First-principles data

With r2SCAN meta-GGA, we obtain for orthorhombic AgBiO₃ in #65 an enthalpy of formation of -0.66 eV/atom.
Calculations on orthorhombic VFe₃Pt₄ in #51 with r2SCAN meta-GGA yield an enthalpy of formation of -0.42 eV/atom.
With r2SCAN meta-GGA, we obtain for orthorhombic Zr₃PtN in #63 an enthalpy of formation of -1.36 eV/atom.
Calculations on tetragonal K₃Mn₂Cl₂F₅ in #139 with r2SCAN+U yield an enthalpy of formation of -2.75 eV/atom.
Calculations on orthorhombic Y₃FeC₃ in #63 with r2SCAN meta-GGA yield an enthalpy of formation of -0.34 eV/atom.
With r2SCAN meta-GGA, we obtain for tetragonal Pd₁₂Au₃Sn in #123 an enthalpy of formation of -0.17 eV/atom.
With r2SCAN meta-GGA, we obtain for hexagonal BiF₃ in #194 an enthalpy of formation of -2.57 eV/atom. In the lab, BiF3 (phase not stated) shows a formation enthalpy of -910.8 kJ/mol (298 K).
Calculations on monoclinic BaSiAs₂ in #15 with r2SCAN+rVV10 yield an enthalpy of formation of -0.83 eV/atom.